Task: estimate the G0W0+BSE result for Cl in P21/c (external pressure of 1.5 GPa).
Answer: Eb (lowest direct exciton) 1.531 eV and n at 589 nm including e–h interaction 2.109

Task: estimate the HSE06+BSE result for AlHO3Sr2 in I4mm (ε_biax = +1.5% in the (110) plane).
Answer: Eb (lowest direct exciton) 0.639 eV, lowest bright exciton energy 5.132 eV and n at 589 nm including e–h interaction 2.021

Task: estimate the G0W0+BSE result for the hafnium zirconium titanium oxide HfZr2TiO8 in P-42m.
Answer: Eb (lowest direct exciton) 0.617 eV, lowest bright exciton energy 4.808 eV and n at 589 nm including e–h interaction 2.312

Task: estimate the HSE06+BSE result for ordered Rb0.5K0.5Cl in Fm-3m.
Answer: Eb (lowest direct exciton) 0.814 eV, lowest bright exciton energy 5.512 eV and n at 589 nm including e–h interaction 1.762

Task: estimate the HSE06+BSE result for BrCl2K3 in P-3m1.
Answer: Eb (lowest direct exciton) 1.046 eV, lowest bright exciton energy 4.693 eV and n at 589 nm including e–h interaction 1.736

Q: What does HSE06+BSE give for ZnTa2O6 in C2/m (on the lattice of CdTa2O6)?
A: The Eb (lowest direct exciton) is 0.733 eV, the lowest bright exciton energy is 5.041 eV and the n at 589 nm including e–h interaction is 2.158.

Q: What does HSE06+BSE give for the magnesium scandium hafnium oxide MgSc2HfO6 in R3?
A: The Eb (lowest direct exciton) is 0.991 eV, the lowest bright exciton energy is 5.437 eV and the n at 589 nm including e–h interaction is 2.104.

Q: What does HSE06+BSE give for O8Se2SnTl2 in R-3m?
A: The Eb (lowest direct exciton) is 0.652 eV, the lowest bright exciton energy is 3.916 eV and the n at 589 nm including e–h interaction is 2.248.

Task: estimate the HSE06+BSE result for NaInS2 in R3m.
Answer: Eb (lowest direct exciton) 0.298 eV and n at 589 nm including e–h interaction 2.623

Q: What does G0W0+BSE give for ClK2O6Sc in Fm-3m?
A: The Eb (lowest direct exciton) is 0.649 eV and the n at 589 nm including e–h interaction is 2.029.

Q: What does HSE06+BSE give for Cs2RuZnC6N6 in Fm-3m?
A: The Eb (lowest direct exciton) is 1.728 eV, the lowest bright exciton energy is 4.652 eV and the n at 589 nm including e–h interaction is 1.852.

Q: What does HSE06+BSE give for HgILaO6 in P312 (remark: doubtful)?
A: The Eb (lowest direct exciton) is 0.730 eV and the n at 589 nm including e–h interaction is 2.053.

Measurements on unstrained F2Sr (Fm-3m) find a refractive index of 1.438 (at 589 nm, 298 K).
Task: estimate the HSE06+BSE result for cubic F2Sr in Fm-3m (sheared by +3% between the [001] and [110] axes).
Answer: Eb (lowest direct exciton) 1.284 eV, lowest bright exciton energy 7.816 eV and n at 589 nm including e–h interaction 1.562

Q: What does HSE06+BSE give for Ba2O6SeSr in R-3 (in the Ba2SrTeO6 lattice)?
A: The Eb (lowest direct exciton) is 1.131 eV and the n at 589 nm including e–h interaction is 2.030.

Task: estimate the HSE06+BSE result for LaLuO7Si2 in C2 (in the YLuSi2O7 lattice) (remark: doubtful).
Answer: Eb (lowest direct exciton) 0.845 eV, lowest bright exciton energy 5.892 eV and n at 589 nm including e–h interaction 1.840

Experimentally, ScF3 (Pm-3m) has a refractive index of 1.401 (at 589 nm).
Q: What does HSE06+BSE give for the scandium fluoride ScF3 in P-3m1?
A: The Eb (lowest direct exciton) is 1.746 eV, the lowest bright exciton energy is 6.502 eV and the n at 589 nm including e–h interaction is 1.673.

Task: estimate the HSE06+BSE result for Br6CsGeSc in P312.
Answer: Eb (lowest direct exciton) 1.215 eV, lowest bright exciton energy 2.674 eV and n at 589 nm including e–h interaction 2.226

Q: What does HSE06+BSE give for BClSe in Amm2 (uniaxially strained by +2% along [010], zero transverse strain)?
A: The Eb (lowest direct exciton) is 1.064 eV and the lowest bright exciton energy is 1.901 eV.

Task: estimate the HSE06+BSE result for Ba2SrTi3O9 in P3m1.
Answer: Eb (lowest direct exciton) 0.488 eV and n at 589 nm including e–h interaction 2.437

In experiments on unstrained LaNbO4 (fergusonite, C2/c), the refractive index is 2.187 (single crystal, greatest principal value).
Task: estimate the HSE06+BSE result for m-LaNbO4 (ε_biax = +2.4% in the (001) plane) (remark: doubtful).
Answer: Eb (lowest direct exciton) 0.870 eV, lowest bright exciton energy 5.085 eV and n at 589 nm including e–h interaction 2.164

Task: estimate the HSE06+BSE result for AlB2N3 in I-4m2 (ε_biax = +0.75% in the (110) plane).
Answer: Eb (lowest direct exciton) 0.315 eV and n at 589 nm including e–h interaction 2.179

Q: What does HSE06+BSE give for Br2ClNa3 in P-3m1?
A: The Eb (lowest direct exciton) is 0.836 eV, the lowest bright exciton energy is 4.567 eV and the n at 589 nm including e–h interaction is 1.851.

Task: estimate the HSE06+BSE result for RbKH2 in R3m.
Answer: Eb (lowest direct exciton) 0.976 eV, lowest bright exciton energy 3.253 eV and n at 589 nm including e–h interaction 2.018

Task: estimate the HSE06+BSE result for the rubidium mercury scandium fluoride RbHgScF6 in P312 (-2.4% uniaxial strain parallel to [11-20]).
Answer: Eb (lowest direct exciton) 2.224 eV, lowest bright exciton energy 3.190 eV and n at 589 nm including e–h interaction 1.579

In experiments on unstrained SiO2 (amorphous, vitreous silica), the refractive index is 1.45. In experiments on unstrained SiO2 (α-quartz, P3121), the exciton binding energy is 0.6 eV (single crystal, approximate, absorption edge minus first exciton peak).
Q: What does HSE06+BSE give for SiO2 in Ibam (-1.2% biaxial strain in the (010) plane)?
A: The Eb (lowest direct exciton) is 1.123 eV and the n at 589 nm including e–h interaction is 1.600.

Task: estimate the HSE06+BSE result for O2S in P21 (external pressure of 3 GPa).
Answer: Eb (lowest direct exciton) 2.691 eV and lowest bright exciton energy 1.906 eV

When Lu2O7Si2 (C2/m) is measured, the refractive index is 1.74 (Ce-doped).
Task: estimate the HSE06+BSE result for Lu2O7Si2 in Fd-3m (remark: doubtful).
Answer: Eb (lowest direct exciton) 1.312 eV, lowest bright exciton energy 5.964 eV and n at 589 nm including e–h interaction 1.941

Task: estimate the HSE06+BSE result for the barium yttrium fluoride BaYF5 in P4/mmm.
Answer: Eb (lowest direct exciton) 1.205 eV, lowest bright exciton energy 7.635 eV and n at 589 nm including e–h interaction 1.684

Q: What does HSE06+BSE give for the scandium zinc aluminum oxide ScZnAlO4 in R3m (+2.4% uniaxial strain parallel to [0001])?
A: The Eb (lowest direct exciton) is 0.488 eV, the lowest bright exciton energy is 4.420 eV and the n at 589 nm including e–h interaction is 2.008.

Q: What does HSE06+BSE give for LaScAg2F8 in I4/mmm (remark: doubtful)?
A: The Eb (lowest direct exciton) is 1.702 eV and the n at 589 nm including e–h interaction is 1.638.

Q: What does G0W0+BSE give for AgAsCaS4 in I-4?
A: The Eb (lowest direct exciton) is 0.587 eV, the lowest bright exciton energy is 2.918 eV and the n at 589 nm including e–h interaction is 2.528.

As measured, CaF2 (Fm-3m) has an exciton binding energy of 1 eV (single crystal, from exciton peak to conduction band bottom, spectra accuracy about 0.6 eV, X-ray emission/quantum yield spectra) and a refractive index of 1.43 (fluorite, at 1000 nm).
Task: estimate the HSE06+BSE result for CaF2 in Fm-3m.
Answer: Eb (lowest direct exciton) 1.317 eV, lowest bright exciton energy 8.377 eV and n at 589 nm including e–h interaction 1.573